{"formula": "Sc4TlS2 (scandium thallium sulfide)", "sg": "#63", "xc": "r2SCAN", "mass density [g/cm^3]": 5.16, "energy above the lowest-energy combination of other phases [meV atom⁻¹]": -3, "energy of cohesion [eV per atom]": 4.83, "density of states at the Fermi level [per eV per atom]": 0.64}
{"formula": "Zr5SnSb3 (zirconium tin antimonide)", "sg": "#193", "xc": "r2SCAN", "mass density [g/cm^3]": 7.84, "energy above the lowest-energy combination of other phases [meV atom⁻¹]": 33, "energy of cohesion [eV per atom]": 5.13, "density of states at the Fermi level [per eV per atom]": 0.66}
{"formula": "Tm-In-Ga compound Tm5InGa2", "sg": "#140", "xc": "r2SCAN", "mass density [g/cm^3]": 9.01, "energy above the lowest-energy combination of other phases [meV atom⁻¹]": -13, "density of states at the Fermi level [per eV per atom]": 0.57}
{"formula": "BeZnGe2As4", "sg": "I-42m", "xc": "r2SCAN+rVV10", "mass density [g/cm^3]": 5.18, "energy above the lowest-energy combination of other phases [meV atom⁻¹]": 14, "energy of cohesion [eV per atom]": 3.46}